Ba2CPNIBr [#6] (superlattice with a 2 + 2 repeat) was studied in r²SCAN, where its median optical excitation energy equals 6.745 eV.
Within B3PW91, Ag2SiTeSe2 [#36] is found to have a median optical excitation energy of 5.423 eV.
Within GGA-PBEsol, Be4CoAl [F-43m] is found to have a median optical excitation energy of 2.258 eV, a Poisson's ratio from the Hill-averaged bulk and shear moduli of 0.111, a polycrystalline longitudinal elastic wave velocity vl of 9.897 km s⁻¹, a polycrystalline transverse sound velocity of 6.548 km s⁻¹ and a θD^el of 1038 K.
Within r2SCAN+D4, LiBSe2 [#122] is found to have a median optical excitation energy of 6.419 eV.
K6OSeS [P3m1] (1 + 1 superlattice) was studied in mBJ, where its median optical excitation energy equals 7.864 eV.
Ge4SeSTe2 [Pm] (1 + 1 superlattice) was studied in HSE, where its median optical excitation energy equals 3.032 eV.
Within HSE, K2LuLaF8 [#123] (superlattice with a 2 + 2 repeat) is found to have a median optical excitation energy of 15.12 eV.
Within HSE, Sr2H2O2ClBr [P3m1] is found to have a median optical excitation energy of 10.88 eV.
HfZr2GeO8 [#2] (superlattice with a 2 + 2 repeat) was studied in HSE, where its median optical excitation energy equals 10.44 eV.
Within GGA-PBEsol, Cd2Zn2SeTe3 [#160] (superlattice with a 4 + 4 repeat) is found to have a median optical excitation energy of 4.166 eV.
Within HSE12s, Rb2Sn2AsBi [#156] is found to have a median optical excitation energy of 3.137 eV.
AuAgO2 [#10] (superlattice with a 1 + 1 repeat) was studied in HSE06+D3(BJ), where its median optical excitation energy equals 2.544 eV.
rock-salt magnesium telluride was studied in DFT-LDA, where its median optical excitation energy equals 4.244 eV.
Within r²SCAN, SnCdCuAgSe2S2 [#81] (superlattice with a 2 + 2 repeat) is found to have a median optical excitation energy of 3.111 eV.
Within r2SCANh, In2SeS [Pmn21] (2 + 2 superlattice) is found to have a median optical excitation energy of 4.759 eV.
Within LDA+U, tetragonal scheelite bismuth vanadate [#88] is found to have a median optical excitation energy of 5.346 eV.
ordered AlSb0.5As0.5 [#65] (superlattice with a 3 + 3 repeat) was studied in r²SCAN, where its median optical excitation energy equals 4.283 eV.
Within r²SCAN, wurtzite-derived Mg2PN3 is found to have a median optical excitation energy of 9.948 eV.
CdZnC2N4 [#166] (superlattice with a 1 + 1 repeat) was studied in r2SCAN+D3(BJ), where its median optical excitation energy equals 7.432 eV.